Simulation summary

cesium lithium scandium iodide (CsLi2ScI6) in R-3 by r2SCAN+rVV10 shifted to the HSE06 gap => refractive index in the long-wavelength limit 1.89, electronic contribution to the dielectric constant 3.57, index of refraction at 589 nm 1.96, zero-frequency electronic birefringence Δn(0) 0.025, birefringence Δn at 589 nm 0.037, Abbe's number 16
Bi2O12S3 in R-3c by r2SCAN shifted to the HSE06 gap => refractive index in the long-wavelength limit 1.68, electronic contribution to the dielectric constant 2.81, index of refraction at 589 nm 1.70, zero-frequency electronic birefringence Δn(0) 0.002, birefringence Δn at 589 nm 0.002, Abbe's number 37
NaLiAlF5 in C2/c by r2SCAN shifted to the HSE06 gap => refractive index in the long-wavelength limit 1.33, electronic contribution to the dielectric constant 1.78, index of refraction at 589 nm 1.34, zero-frequency electronic birefringence Δn(0) 0.003, birefringence Δn at 589 nm 0.003, Abbe's number 130
lithium tin fluoride (Li2SnF6) in P-31m by r2SCAN shifted to the HSE06 gap => refractive index in the long-wavelength limit 1.46, electronic contribution to the dielectric constant 2.12, index of refraction at 589 nm 1.46, zero-frequency electronic birefringence Δn(0) 0.001, birefringence Δn at 589 nm 0.001, Abbe's number 94
RaLaF5 in C2/c by r2SCAN shifted to the HSE06 gap => refractive index in the long-wavelength limit 1.56, electronic contribution to the dielectric constant 2.44, index of refraction at 589 nm 1.57, zero-frequency electronic birefringence Δn(0) 0.016, birefringence Δn at 589 nm 0.017, Abbe's number 91
sodium tin iridium sulfide (Na2SnIr2S6) in C2/m by r2SCAN shifted to the HSE06 gap => refractive index in the long-wavelength limit 2.72, electronic contribution to the dielectric constant 7.39, index of refraction at 589 nm 2.97, zero-frequency electronic birefringence Δn(0) 0.500, birefringence Δn at 589 nm 0.682, Abbe's number 7.3
CsHgVBr6 in C2 by r2SCAN+U+rVV10 shifted to the HSE06 gap => refractive index in the long-wavelength limit 1.88, electronic contribution to the dielectric constant 3.54, index of refraction at 589 nm 1.96, zero-frequency electronic birefringence Δn(0) 0.087, birefringence Δn at 589 nm 0.123, optical absorption edge at 1 μm⁻¹ (direct transitions only) 2.61 eV
AsCu2NiO6 in C2/c by r2SCAN+U shifted to the HSE06 gap => refractive index in the long-wavelength limit 2.53, electronic contribution to the dielectric constant 6.38, index of refraction at 589 nm 2.91, zero-frequency electronic birefringence Δn(0) 0.268, birefringence Δn at 589 nm 0.463, optical absorption edge at 1 μm⁻¹ (direct transitions only) 2.45 eV
barium copper scandium selenide (BaCuScSe3) in P21/m by r2SCAN+rVV10 shifted to the HSE06 gap => refractive index in the long-wavelength limit 2.65, electronic contribution to the dielectric constant 7.03, index of refraction at 589 nm 2.98, zero-frequency electronic birefringence Δn(0) 0.169, birefringence Δn at 589 nm 0.335, optical absorption edge at 1 μm⁻¹ (direct transitions only) 2.09 eV
C13H18N6O in P-1 by r2SCAN+rVV10 shifted to the HSE06 gap => refractive index in the long-wavelength limit 1.77, electronic contribution to the dielectric constant 3.14, index of refraction at 589 nm 1.83, zero-frequency electronic birefringence Δn(0) 0.271, birefringence Δn at 589 nm 0.322, Abbe's number 18
Nb3SBr3Cl4 in P3m1 by r2SCAN+rVV10 shifted to the HSE06 gap => refractive index in the long-wavelength limit 2.60, electronic contribution to the dielectric constant 6.76, index of refraction at 589 nm 2.73, zero-frequency electronic birefringence Δn(0) 0.326, birefringence Δn at 589 nm 0.914, optical absorption edge at 1 μm⁻¹ (direct transitions only) 1.62 eV
barium magnesium aluminum nitride (BaMg2Al2N4) in Cm by r2SCAN shifted to the HSE06 gap => refractive index in the long-wavelength limit 2.19, electronic contribution to the dielectric constant 4.81, index of refraction at 589 nm 2.27, zero-frequency electronic birefringence Δn(0) 0.061, birefringence Δn at 589 nm 0.076, Abbe's number 22
Tl2Bi2NpS6 in C2/m by r2SCAN+rVV10 shifted to the HSE06 gap => refractive index in the long-wavelength limit 2.81, electronic contribution to the dielectric constant 7.91, index of refraction at 589 nm 3.10, zero-frequency electronic birefringence Δn(0) 0.135, birefringence Δn at 589 nm 0.178, optical absorption edge at 1 μm⁻¹ (direct transitions only) 2.37 eV
AsOs2P3 in Pm by r2SCAN shifted to the HSE06 gap => refractive index in the long-wavelength limit 3.86, electronic contribution to the dielectric constant 14.9, index of refraction at 589 nm 4.50, zero-frequency electronic birefringence Δn(0) 0.403, birefringence Δn at 589 nm 0.536, optical absorption edge at 1 μm⁻¹ (direct transitions only) 1.72 eV
copper palladium chloride (CuPdCl4) in P-1 by r2SCAN+rVV10 shifted to the HSE06 gap => refractive index in the long-wavelength limit 2.07, electronic contribution to the dielectric constant 4.30, index of refraction at 589 nm 2.20, zero-frequency electronic birefringence Δn(0) 0.536, birefringence Δn at 589 nm 0.688, optical absorption edge at 1 μm⁻¹ (direct transitions only) 2.61 eV
PaV(PO4)2 in P-3m1 by r2SCAN+U shifted to the HSE06 gap => refractive index in the long-wavelength limit 1.87, electronic contribution to the dielectric constant 3.49, index of refraction at 589 nm 2.08, zero-frequency electronic birefringence Δn(0) 0.243, birefringence Δn at 589 nm 0.694, optical absorption edge at 1 μm⁻¹ (direct transitions only) 2.30 eV